First-principles data

detailed balance with unit sticking on rev-vdW-DF2 gives Al(C2H5)2(MeCp) adsorbed on Al/Sc-terminated Al3Sc(111) (remark: this method missed its lab check on binding energies) a log10 of the desorption rate constant in s⁻¹ (200 °C) of 1.3, a log10 of the desorption rate constant in s⁻¹ (300 °C) of 4.4 and a log10 of the desorption rate constant in s⁻¹ (400 °C) of 6.5.